At the PET-MAD-S 1.6 (machine-learned potential) level, AlGa2N3 in R3, no. 146 shows a heat of formation of -1.00 eV atom⁻¹. At the DFT-LDA level, ordered Sc0.75Al0.25N in Pmmm, no. 47 (remark: doubtful: it includes the strain energy of another functional's geometry) shows a heat of formation of -2.30 eV atom⁻¹. At the GGA-PBE level, LuVO3 in Imma (remark: doubtful: it includes the strain energy of another functional's geometry) shows a heat of formation of -2.81 eV atom⁻¹. At the optB88-vdW level, C6Nb2TaV3 in P-6, no. 174 (remark: doubtful: it includes the strain energy of another functional's geometry) shows a heat of formation of -0.08 eV atom⁻¹. According to MACE-MPA-0+D3(BJ) (machine-learned potential), BrInSe in Pnma, no. 62 has a heat of formation of -0.74 eV atom⁻¹. According to PET-MAD-S 1.6 (machine-learned potential), Mo2S3Se in Cm (remark: doubtful: it includes the strain energy of another functional's geometry) has a heat of formation of -0.92 eV atom⁻¹. According to MACE-MPA-0+D3(BJ) (machine-learned potential), O2Sn in P3_221, no. 154 has a heat of formation of -1.53 eV atom⁻¹. Measurements on O2Sn (P42/mnm) find a formation enthalpy of -590 kJ/mol. According to rev-vdW-DF2, CHfNZr in Cm, no. 8 (remark: doubtful: it includes the strain energy of another functional's geometry) has a heat of formation of -1.54 eV atom⁻¹. At the GGA-PBEsol level, B2 IrZr shows a heat of formation of -0.76 eV atom⁻¹. At the GGA-PBE level, GeMoSi5W2 in I4mm, no. 107 shows a heat of formation of -0.30 eV atom⁻¹. At the GGA-PBEsol level, ordered Sr0.5Ca0.5F2 in Imma, no. 74 shows a heat of formation of -3.95 eV atom⁻¹. According to GGA-PBE, ordered PtGe0.25Si0.75 in R3m, no. 160 (remark: doubtful: it includes the strain energy of another functional's geometry) has a heat of formation of -0.45 eV atom⁻¹. At the DFT-LDA level, MoSe4Sn in P2/m, no. 10 (remark: doubtful: it includes the strain energy of another functional's geometry) shows a heat of formation of -0.34 eV atom⁻¹. At the PBE+U level, Ca7NiO12Pt2 in R32, no. 155 shows a heat of formation of -2.54 eV atom⁻¹. At the rev-vdW-DF2 level, MgO3Pb2 in P4mm, no. 99 shows a heat of formation of -1.62 eV atom⁻¹. At the PBEsol+D3(BJ) level, Na2O2Zn in Ibam, no. 72 (remark: doubtful: it includes the strain energy of another functional's geometry) shows a heat of formation of -1.41 eV atom⁻¹. When Na2O2Zn (phase not stated) is measured, the formation enthalpy is -1.63 eV/atom (298 K).